Computed values

Within transition-state theory on r²SCAN+rVV10, the reaction AsH2C(CH3)3(g) + CH3* → AsHC(CH3)3* + CH4(g) (exchange with a surface group; the molecule's H atom bonds to the surface group's C atom, and the rest of the molecule stays on the surface) at a surface In atom on otherwise clean (110)-oriented InAs surface (neighbouring As site occupied by H, cell area 1.57 nm²) (remark: not checked against measurements) is found to have a log₁₀ of the first-order rate constant for reaction from the adsorbed state, in s⁻¹, at 400 °C of 4.9, a log₁₀ of the first-order rate constant for reaction from the adsorbed state, in s⁻¹, at 550 °C of 6.2 and a log₁₀ of the first-order rate constant for reaction from the adsorbed state, in s⁻¹, at 700 °C of 7.2.
Within optB88-vdW//rev-vdW-DF2, the reaction MoCp(CO)2(NO)* → Mo(CO)2(NO)* + (Cp)* on Mo(110) precovered with 4.6 NH per nm² (slab cell with a surface area of 1.75 nm²) (remark: the same calculation in rev-vdW-DF2 missed its lab check on clean surfaces' barriers; the barrier may be far too high, as the path may not begin at the reactant's lowest pose; DFT didn't follow the whole path) is found to have a saddle-point energy with respect to the gaseous reactant of -2.63 eV.
a V_O–NH complex near the HfO2/Si(001) interface (interface 1 (upper Si(001) against HfO2) + 0.3 Å into a-HfO2) was studied in r2SCAN (remark: one site in one model; a lower structure may be missing; the passivant doesn't stay bonded at the defect; includes a wider rearrangement of the stack; its depth differs with its charge; not checked against measurements), where its binding energy (positive if bound) relative to a free NH radical, charge +2 before and after equals 7.36 eV.
Within PBEsol on rescaled r²SCAN geometries, TaC (Fm-3m) is found to have a Fermi-level density of states D(EF) of the bulk crystal of 0.309 states/(eV atom).
Within r2SCAN, Au_{Ti} in rutile titania (P4_2/mnm) (net spin moment: 0 μB for charge -1, 1 μB for charge -2) (remark: depends on the cell's size; the host also self-traps holes; a lower state was found; such energies were too low in their lab check) is found to have a vertical emission energy for radiative capture of a hole by the defect in charge state -2 of 0.75 eV.
Within r²SCAN+rVV10, the band of the antisymmetric deformation of CH3 bonded to Si (6 modes per cell) at the reacting site after the step O-H* + SiMe3(NMe2) → O-SiMe3* + HNMe2 on TiN(111) with the next N layer sites fully taken by O and one third of the O capped with H (0.9 nm² per periodic cell) (remark: such values missed their lab check in r2SCAN+rVV10; an idealized termination; the product may have lower forms) is found to have an intensity-weighted band centre (harmonic) of 1466 cm-1 and a harmonic frequency with H replaced by D of 1057 cm-1.
Within PBEsol + Kubo-Greenwood, antisite disorder in calcium disilicide (R-3m) (long-range order parameter S = 0.75, with 1 fully ordered and 0 fully disordered, static lattice, directionally averaged) (remark: not checked against measurements; the true value may be far higher, owing to localization; functionals differ widely on it; the lattice partly rebuilt itself on relaxing) is found to have a residual resistivity ρ0 of 548 μΩ cm.
Within harmonic transition-state theory on RPBE//rev-vdW-DF2, surface Si3H8 splitting into SiH3SiH2 and SiH3, all adsorbed, on Co/Si-terminated CoSi(100) precovered with 3.4 CH2CHCH2 per nm² (slab cell with a surface area of 1.17 nm²) (remark: the layer rearranges into a higher form than its reference, and a lower one may exist; the barrier may be far too high, as the path may not begin at the reactant's lowest pose; a lower path, on which other bonds change too, may exist) is found to have a lg(k_rev/s⁻¹) at 300 °C, site-normalised, unit coverages of -9.4.
Within RPBE//rev-vdW-DF2, Cl elimination from adsorbed SiH2Cl2 to adsorbed SiH2Cl on Si-terminated IrSi(011) (lattice axes b < a < c) carrying 7.6 preadsorbed Si/nm² (slab cell with a surface area of 1.57 nm²) is found to have a saddle-point energy with respect to the gaseous reactant of 0.85 eV.
Within ωB97X-D3(BJ), the pre-reaction complex of the gas-phase protolysis BBr3 + (CH3)2NNH2 → BBr2NHN(CH3)2 + HBr (2S+1 = 1) is found to have a B–Br separation for the bond that undergoes scission in the reaction of 2.00 Å, a B-Br Mayer bond order (bond broken by the reaction) of 1.13, a H–N separation for the bond that undergoes scission in the reaction of 1.02 Å, a H-N Mayer bond order (bond broken by the reaction) of 0.96, a boron–nitrogen distance for the bond that the reaction forms of 1.64 Å and a MBO(B–N) for the bond formed during the reaction of 0.89.
A surface Co atom (bonded to 9 Co, and to F of the adsorbate; 0.1 Å above the adsorbate-free surface's top heavy atom; one of 3 alike) beside reacted CF2 (split into CF (on Co) and F (on Co)) on pristine Co(0001) (adsorbate coverage of 1.19 per nm²) was studied in r²SCAN on r²SCAN+rVV10 geometries (remark: other products may be lower), where its ground-state partial charge on Co from Bader analysis equals 0.20 e, its Bader charge on core-ionised Co, counting the hole's positive charge equals 0.06 e, its local spin magnetic moment on Co in the ground state equals 1.96 μ_B and its spin magnetic moment localised on the cobalt site with the core-level vacancy present equals 0.60 μ_B.
Within HSE06, Sc_{Si} in sinoite (disilicon dinitride oxide) (charge +1, spin 1, about C1 symmetry, nucleus: N with 2 Si at 1.73 Å and 1 Sc at 2.08 Å, 3.0 Å from the atom with the most spin) is found to have a ¹⁴N isotropic hyperfine coupling constant of 10.8 MHz, a dipolar hyperfine coupling T of ¹⁴N (A∥ = A_iso + 2T) of 17.5 MHz, a ¹⁴N quadrupole coupling constant e²qQ/h of 5.36 MHz, an asymmetry parameter η of 0.54, a spin-up minus spin-down electron count in the atom's Voronoi cell of 0.757 electrons and a site-projected net spin of s character (PAW sphere) of 0.017 electrons.
An In atom (neighbours O at 2.05, 2.09, 2.15 and 2.18 Å; H at 1.81 Å; nearest metal Zn at 3.08 Å; 1.81 Å from the defect) at interstitial H (charge -1; as H on metal; nearest metals In at 1.8 Å, In at 1.9 Å, In at 3.1 Å, In at 3.3 Å and Ga at 3.4 Å) in amorphous oxide with a metal composition of In:Ga:Zn = 3:1:1 was studied in HSE06 ΔSCF on r²SCAN geometries (remark: not checked against measurements; a learned potential made the glass; usually not the lowest form at this charge; without the cell's charged background, about 0.2 eV higher per unit of positive charge), where its ΔEB(In 3d) with respect to the pristine-film In average equals -0.31 eV.
Within r²SCAN with a full core hole, an O atom (of a hydroxyl; neighbours Ga at 1.92 Å (which has 4 O), Zn at 2.17 Å (4 O), In at 2.19 Å (6 O); H at 0.989 Å; 0.99 Å from the defect) at interstitial H (charge +1; as a hydroxyl; nearest metals Ga at 2.4 Å, Zn at 2.6 Å, Ga at 2.6 Å, In at 2.7 Å and In at 2.7 Å) in amorphous InGaZnO4 (cooled at 270 K/ps) (remark: such values missed their lab check; a learned potential made the glass) is found to have a change in oxygen K-edge X-ray absorption onset energy from that of the same atom without the defect of 2.23 eV and an O K-edge XAS centroid shift vs. the same atom in the defect-free structure of 0.97 eV.
Hg_{Al} in alpha-aluminium oxide (charge +1, spin 1, about C3 symmetry, nucleus: Al with 6 O at 1.84 to 1.98 Å, 3.27 Å from the atom with the most spin, mean of 3 alike) was studied in PBEsol on HSE06 geometries (remark: the isotropic part lacks core polarization), where its ²⁷Al Fermi contact coupling A_iso equals -2.71 MHz and its ²⁷Al dipolar hyperfine coupling b (A∥ = a_iso + 2b) equals 0.34 MHz.
Within r2SCAN, Ir on Si's site in RhSi (Pnma) is found to have a q_Bader(Ir) of -0.82 e, an atomic magnetic moment of iridium of 0 μ_B, a defect relaxation volume of 5.2 Å³, a closest Ir-Si contact of 2.40 Å and a closest Ir-Rh contact of 2.58 Å.
The reaction O-TaCl4* + H2O → O-TaCl3(OH)* + HCl (co-reactant's ligand exchange; following O-H* + TaCl5 → O-TaCl4* + HCl; the grafted Ta is bonded to two O of the surface) on hydroxylated monoclinic HfO2(001), with 7.6 bridging OH per nm² (A_cell = 1.06 nm²) was studied in rev-vdW-DF2//r²SCAN+rVV10 (remark: not checked against measurements), where its reactant adsorption energy (negative if bound) equals -1.09 eV and its ΔE from infinitely separated reactants to infinitely separated products for the best of the sites tested equals -0.25 eV.
Within LDA, a bilayer of GaSe-type GaInSe2 (Se-Ga-In-Se from the bottom) on ZrSe2 sliding from AbC AccA to AbC BaaB stacking (stacking written from the bottom layer up, anion sites capitalized, lattice mismatch fully accommodated by strain) (remark: not checked against measurements) is found to have a unit-cell parameter of 3.766 Å, a change in the electrostatic potential discontinuity, top-side minus bottom-side vacuum of -137.4 mV, a switchable out-of-plane polarization P_2D (half the absolute change in dipole per area) of 0.608 pC/m, a sliding barrier out of AbC AccA stacking of 28.15 meV per unit cell, a ΔE_slide/A out of AbC AccA stacking of 2.292 meV Å⁻² and an energy barrier to sliding out of AbC BaaB stacking of 5.07 meV per unit cell.
Within RPBE on r²SCAN geometries, vacancy-mediated Nb diffusion in hafnium monocarbide (Fm-3m) (substitutional on the Hf site, paired with V_Hf) (remark: the same calculation in r2SCAN missed its lab check) is found to have an extrinsic diffusion activation energy (fixed vacancy concentration) of 5.62 eV.
Within PBEsol + non-self-consistent spin-orbit coupling on rescaled r²SCAN geometries, a free-standing 1.94 nm thick (10-10) film of Al3Ir (P6_3/mmc) (16 atomic planes thick, aluminum outermost on each side) (remark: partly reconstructed from the ideal cut) is found to have an electronic density of states at the Fermi energy, N(EF) of 0.191 states/(eV atom).
OsAl (Pm-3m) was studied in r2SCAN (remark: not checked against measurements), where its bulk ballistic conductance per unit area along [100] at room temperature equals 1.26 ×10¹⁵ S/m².
Within B3LYP-D4/C-PCM, the aqueous cleavage of the Si-Cl bond of Si(SiH3)3-Cl (a cluster model of silicon after a halogen's etch) by F⁻ (4 further explicit waters, etchant at 1 mol/L, associative path) (remark: this method missed its lab check; rough, as its top isn't a saddle) is found to have a ΔG at 25 °C from the lower to the upper of the two points defining the ωB97M-V barrier of 38.5 kJ/mol.
Within optB88-vdW//rev-vdW-DF2, the reaction Ni(acac)2(g) + SiH3Cl(g) → NiSi(s) + 2 Hacac(g) + HCl(g) (Hacac: acetylacetone (enol), acac: acetylacetonate) (remark: this method missed its lab check, putting depositions too far uphill) is found to have an electronic energy change of the reaction, ΔE of -0.58 eV, a ΔG at 200 °C with each gas at 1 bar of -1.27 eV, a ΔG at 300 °C with each gas at 1 bar of -1.42 eV and a ΔG at 400 °C with each gas at 1 bar of -1.58 eV.
The reaction NH2* + aniline → NHPh* + NH3 (surface group's replacement) on GaN(10-10), with one NH2 on each top Ga and one H on each top N (0.99 nm² cell) was studied in RPBE//r²SCAN+rVV10 (remark: not checked against measurements), where its activation energy (largest minimum-to-saddle rise) equals 2.08 eV and its reverse barrier (largest rise from a minimum to a saddle) equals 1.82 eV.